DFT results

InGaZnO$_{4}$ (P2/m), Os$_{\mathrm{Ga}}$ center, Ga and Zn ordered in rows, charge 0, spin 3/2, about Cs symmetry, nucleus: In with 6 O at 2.14 to 2.24 Å, 3.63 Å from the atom with the most spin, mean of 2 alike; PBEsol on HSE06 geometries (remark: rough, as it's sensitive to the k-mesh; the isotropic part lacks core polarization); isotropic ¹¹⁵In hyperfine coupling a 12.1 MHz; axial ¹¹⁵In hyperfine coupling b (A∥ = a + 2b) 1.19 MHz
bixbyite In$_{2}$O$_{3}$, Tc$_{\mathrm{In}}$ center, charge +1, spin 3/2, on the In site with 6 O at a mean 2.18 Å, about S6 symmetry, nucleus: In with 6 O at 2.12 to 2.27 Å, 3.35 Å from the atom with the most spin, mean of 6 alike; DD-PBE0 on HSE06 geometries (remark: the isotropic part lacks core polarization); isotropic ¹¹⁵In hyperfine coupling a 64.1 MHz; axial ¹¹⁵In hyperfine coupling b (A∥ = a + 2b) 1.99 MHz
m-HfO$_{2}$, Al$_{\mathrm{Hf}}$-In$_{\mathrm{Hf}}$, charge -1, spin 1/2, about C1 symmetry, nucleus: In with 6 O at 2.09 to 2.37 Å, part of the defect, 2.66 Å from the atom with the most spin; r2SCAN on HSE06 geometries (remark: this charge is never the stable one; the isotropic part lacks core polarization); isotropic ¹¹⁵In hyperfine coupling a -52.6 MHz; axial ¹¹⁵In hyperfine coupling b (A∥ = a + 2b) 3.52 MHz
zinc-blende InP (F-43m), In on P's site, charge 0, spin 1, about C3v symmetry, nucleus: In with 4 P at 2.54 to 2.56 Å, 6.56 Å from the atom with the most spin, mean of 3 alike; r2SCAN on HSE06 geometries (remark: the isotropic part lacks core polarization; in a test radical the isotropic part was over 25% off the all-electron value); isotropic ¹¹⁵In hyperfine coupling a 16.2 MHz; axial ¹¹⁵In hyperfine coupling b (A∥ = a + 2b) 2.19 MHz
wurtzite GaN (P63mc), In on Ga's site next to Mn on Ga's site, charge -1, spin 5/2, about Cs symmetry, nucleus: In with 4 N at 2.08 to 2.11 Å, part of the defect, 3.21 Å from the atom with the most spin; DFT-HSE06 (remark: the isotropic part lacks core polarization); isotropic ¹¹⁵In hyperfine coupling a 8.42 MHz; axial ¹¹⁵In hyperfine coupling b (A∥ = a + 2b) 0.61 MHz
wurtzite ZnO (P63mc), Cu on Zn's site next to In on Zn's site, charge +1, spin 1/2, about C1 symmetry, nucleus: In with 4 O at 2.03 to 2.06 Å, part of the defect, 3.39 Å from the atom with the most spin; DFT-HSE06 (remark: rough, as it's sensitive to the k-mesh; the isotropic part lacks core polarization); isotropic ¹¹⁵In hyperfine coupling a -1.56 MHz; axial ¹¹⁵In hyperfine coupling b (A∥ = a + 2b) 0.40 MHz
cubic diamond (C), In$_{\mathrm{C}}$ center, charge 0, spin 1/2, about C3v symmetry, nucleus: In with 12 C at 1.89 to 2.61 Å, part of the defect, 1.95 Å from the atom with the most spin; PBEsol on HSE06 geometries (remark: the isotropic part lacks core polarization); isotropic ¹¹⁵In hyperfine coupling a -119 MHz; axial ¹¹⁵In hyperfine coupling b (A∥ = a + 2b) 133 MHz